Simulation summary

* fergusonite terbium tantalate: r2SCAN static permittivity 18.7
* antifluorite lithium telluride: r2SCAN static permittivity 8.1
* Rb2S2 (rubidium disulfide) [Immm]: r2SCAN and r2SCAN+rVV10 static permittivity 4.6
* GeSc2Te4 [C2/m]: r2SCAN and r2SCAN+rVV10 static permittivity 47.9
* Ca10O25V6 [P-6]: r2SCAN (remark: has imaginary modes) static permittivity 10.3
* C5H5Cs [Pnma]: r2SCAN and r2SCAN+rVV10 static permittivity 4.1
* double perovskite IrMgNd2O6: r2SCAN and HSE06 static permittivity 16.2
* KFeMo2O8 [C2/c]: r2SCAN+U and HSE06 static permittivity 8.7
* Ag3Mg2O6Sb [P3112]: r2SCAN static permittivity 8.4
* Cu6NbSe8V [P-42m]: r2SCAN static permittivity 7.7
* K2Pd(CN)4 (potassium tetracyanopalladate(II)) [P21/c]: r2SCAN static permittivity 4.5
* CrGaSe3 [Pnma]: r2SCAN and PBEsol+U static permittivity 11.1